Q: What does optB88-vdW//rev-vdW-DF2 give for iodine loss from Al(N(CH3)2)2I* to give Al(N(CH3)2)2* and I* on aluminum-terminated θ-CuAl2(001) (remark: the same calculation in rev-vdW-DF2 missed its lab check)?
A: The activation barrier from the adsorbed reactant is 0.68 eV and the energy of the transition state relative to the gas-phase reactant is -2.26 eV.

Task: estimate the optB88-vdW//rev-vdW-DF2 result for the reaction Ir(Me-amd)* → Ir* + Me-amd* on Si-terminated IrSi(011) (axes b < a < c) (Me-amd: N,N'-dimethylacetamidinate) (remark: the same calculation in rev-vdW-DF2 missed its lab check).
Answer: activation barrier from the adsorbed reactant 0.82 eV

Task: estimate the optB88-vdW//rev-vdW-DF2 result for the elementary step CHCO* + * → CH* + CO* on Ir(211) (remark: the same calculation in rev-vdW-DF2 missed its lab check).
Answer: activation barrier from the adsorbed reactant 0.44 eV

Task: estimate the r²SCAN+rVV10//rev-vdW-DF2 result for hydrogen atom transfer from adsorbed 1,3-cyclohexadiene to the Mo(110) surface to leave the adsorbed CH2CHCHCHCHCH ring (chd: 1,3-cyclohexadiene) (remark: the same calculation in rev-vdW-DF2 missed its lab check).
Answer: activation barrier from the adsorbed reactant 0.27 eV and energy of the transition state relative to the gas-phase reactant -2.77 eV

Task: estimate the optB88-vdW//rev-vdW-DF2 result for SiH3OCH3(ads) → CH3O(ads) + SiH3(ads) on TaSi2(10-12) with Si termination (remark: the same calculation in rev-vdW-DF2 missed its lab check).
Answer: activation barrier from the adsorbed reactant 0.28 eV and energy of the transition state relative to the gas-phase reactant -0.83 eV

Task: estimate the optB88-vdW//rev-vdW-DF2 result for the reaction SiClN(CH3)2* → N(CH3)2* + SiCl* on Si-terminated C54-TiSi2(111) (remark: the same calculation in rev-vdW-DF2 missed its lab check).
Answer: activation barrier from the adsorbed reactant 0.59 eV

Q: What does r²SCAN+rVV10//rev-vdW-DF2 give for SiFI3* → SiFI2* + I* on the Si-terminated NbSi2(10-12) surface (remark: the same calculation in rev-vdW-DF2 missed its lab check)?
A: The activation barrier from the adsorbed reactant is 0.28 eV and the energy of the transition state relative to the gas-phase reactant is -0.46 eV.

Task: estimate the optB88-vdW//rev-vdW-DF2 result for CH3OH* → CH2OH* + H* on the Si-terminated NiSi2(111) surface (remark: the same calculation in rev-vdW-DF2 missed its lab check).
Answer: activation barrier from the adsorbed reactant 1.74 eV and energy of the transition state relative to the gas-phase reactant 1.25 eV

Q: What does r²SCAN+rVV10//rev-vdW-DF2 give for the reaction SiClF* → SiF* + Cl* on Ni/Si-terminated NiSi(010) (axes b < a < c) (remark: the same calculation in rev-vdW-DF2 missed its lab check; the surface itself rearranges)?
A: The activation barrier from the adsorbed reactant is 0.53 eV.

Task: estimate the optB88-vdW//rev-vdW-DF2 result for the reaction WCp2* → W(Cp)* + (Cp)* on W(110) (remark: the same calculation in rev-vdW-DF2 missed its lab check).
Answer: activation barrier from the adsorbed reactant 0.75 eV

Task: estimate the optB88-vdW//rev-vdW-DF2 result for the surface reaction BH3_ads → BH2_ads + H_ads on single-crystal Cu(111) (remark: the same calculation in rev-vdW-DF2 missed its lab check).
Answer: activation barrier from the adsorbed reactant 0.67 eV and energy of the transition state relative to the gas-phase reactant -0.62 eV

Q: What does rev-vdW-DF2 give for HCl* → Cl* + H* on the Si-terminated PtSi(011) surface (b < a < c setting) (remark: this method missed its lab check)?
A: The activation barrier from the adsorbed reactant is 0.14 eV and the energy of the transition state relative to the gas-phase reactant is -0.11 eV.

Q: What does optB88-vdW//rev-vdW-DF2 give for the decomposition of adsorbed Ta(CH3C(CH2)(CH3)N) to an adsorbed Ta atom and adsorbed CH3C(CH2)(CH3)N on the Al-terminated (110) surface of Al3Ta (remark: the same calculation in rev-vdW-DF2 missed its lab check; the surface itself rearranges)?
A: The activation barrier from the adsorbed reactant is 1.98 eV.

Task: estimate the RPBE//rev-vdW-DF2 result for dissociation of adsorbed Ru(CH3C(CH)CHC(CH2)CH3) into Ru* and CH3C(CH)CHC(CH2)CH3* on Ru(10-15) (remark: the barrier may be far too high, as the path may not begin at the reactant's lowest pose).
Answer: activation barrier from the adsorbed reactant 1.47 eV

Task: estimate the RPBE//rev-vdW-DF2 result for C2H4* dissociation to 2 CH2* on Co(0001).
Answer: activation barrier from the adsorbed reactant 1.09 eV and energy of the transition state relative to the gas-phase reactant 0.81 eV

Task: estimate the rev-vdW-DF2 result for the surface reaction CH3CH(CH3)N_ads → CH3C(CH3)N_ads + H_ads on NiAl(110), Al/Ni termination (remark: this method missed its lab check).
Answer: activation barrier from the adsorbed reactant 0.84 eV

Task: estimate the optB88-vdW//rev-vdW-DF2 result for the decomposition of surface-bound Al(CH3CH(CH2)CH3)(Me-amd) to adsorbed Al(CH3CH(CH2)CH3) and adsorbed N,N'-dimethylacetamidinate on the Al/Sc-terminated (111) face of Al3Sc (Me-amd: N,N'-dimethylacetamidinate) (remark: the same calculation in rev-vdW-DF2 missed its lab check; DFT didn't follow the whole path).
Answer: activation barrier from the adsorbed reactant 0.40 eV

Task: estimate the RPBE//rev-vdW-DF2 result for SiH2N(CH3)2* → SiHN(CH3)2* + H* on the Si-terminated Mo3Si(110) surface (remark: the top lies below the separated reactants or products).
Answer: activation barrier from the adsorbed reactant 0.29 eV

Task: estimate the optB88-vdW//rev-vdW-DF2 result for the decomposition of adsorbed SiHI to adsorbed SiH and adsorbed I on the silicon-terminated (10-11) face of hexagonal MoSi2 (remark: the same calculation in rev-vdW-DF2 missed its lab check; the surface itself rearranges).
Answer: activation barrier from the adsorbed reactant 0.38 eV

Q: What does r²SCAN+rVV10//rev-vdW-DF2 give for scission of C2H5* into C2H4* and H* on the (100) face of the δ phase of Ni2Si terminated by Ni (axes b < a < c) (remark: the same calculation in rev-vdW-DF2 missed its lab check)?
A: The activation barrier from the adsorbed reactant is 0.23 eV.

Task: estimate the RPBE//rev-vdW-DF2 result for the reaction TiCp(NH)* → TiCpN* + H* on N/Ti-terminated TiN(100) (remark: the barrier may be too low, as DFT didn't follow the whole path).
Answer: activation barrier from the adsorbed reactant 1.19 eV

Task: estimate the r²SCAN+rVV10//rev-vdW-DF2 result for the reaction BBB* → B2* + B* on Al-terminated Al3Ti(110) (remark: the same calculation in rev-vdW-DF2 missed its lab check; the surface itself rearranges; the saddle has no imaginary mode on a rigid slab).
Answer: activation barrier from the adsorbed reactant 1.38 eV

Task: estimate the rev-vdW-DF2 result for the surface reaction CH3C(O)CHCHCHCH_ads → CH3C(O)CHCHCHC_ads + H_ads on single-crystal Rh(211) (remark: this method missed its lab check).
Answer: activation barrier from the adsorbed reactant 0.25 eV

Task: estimate the optB88-vdW//rev-vdW-DF2 result for the reaction cyclo[C(CHC)CCCHCH]* → cyclo[CCCCHCH]* + CHC* on Al-terminated RuAl(100) (remark: the same calculation in rev-vdW-DF2 missed its lab check).
Answer: activation barrier from the adsorbed reactant 1.66 eV